DFT results

We ran HSE06 on r2SCAN geometries on an In atom (neighbours O at 2.03, 2.10, 2.13, 2.24 and 2.25 Å; nearest metal Ga at 3.04 Å; 2.37 Å from the defect) at an O vacancy (charge +1; the missing O was bonded to 3 In and 1 Zn; nearest metals Zn at 1.8 Å, In at 2.2 Å, In at 2.4 Å, In at 2.5 Å and Zn at 3.0 Å) in amorphous InGaZnO4 (a-InGaZnO4) (remark: a learned potential made the glass; this form is never the stable one in HSE06) and found that its integrated s spin density within the atom's PAW sphere is 0.004 electrons, its p-projected spin density integrated over the atomic PAW sphere is 0.003 electrons and its d component of the site-projected spin magnetisation (PAW sphere) is 0.003 electrons.